DFT results

Within r2SCAN+U, CaNpO4 (calcium neptunate) [C2/m, monoclinic] is found to have a net magnetic moment μ of 0.17 Bohr magnetons per atom.
Sr3LaCu2Al2O10 [P21] was studied in DFT-r2SCAN, where its net magnetic moment μ equals 0.00 Bohr magnetons per atom.
HfSb2O4S [P4/mmm] was studied in r2SCAN+rVV10, where its net magnetic moment μ equals 0.00 Bohr magnetons per atom.
Within DFT-r2SCAN, C15 PuCo2 [Fd-3m, cubic] is found to have a net magnetic moment μ of 1.00 Bohr magnetons per atom.